Compound; Case; Theory; Remark; Result
Co diffusion in the Σ9 symmetric tilt grain boundary of fcc Cu with (114) boundary plane and [1-10] tilt axis; -; RPBE; the same calculation in r2SCAN missed its lab check; "Co–V pair migration energy along [1-10] (Cu sites) 0.53 eV; Co–V pair migration energy along [22-1] (Cu sites) 0.61 eV; migration activation energy E_m of interstitial(cy) Co parallel to [1-10] 0.45 eV; migration activation energy E_m of interstitial(cy) Co parallel to [22-1] 0.56 eV"
Co diffusion along the coincidence interface of Cu(111) with N-terminated wurtzite AlN(000-1); matched at 13:9 surface cells, rotated by 13.9°, AlN strained by -2.2% and -2.2%; RPBE; "the same calculation in r2SCAN missed its lab check; an idealized interface; the cell's two interfaces act on each other across the thin layer"; "Co–V pair migration energy along [-101] (Cu sites) 1.45 eV; Co–V pair migration energy along [1-21] (Cu sites) 1.45 eV"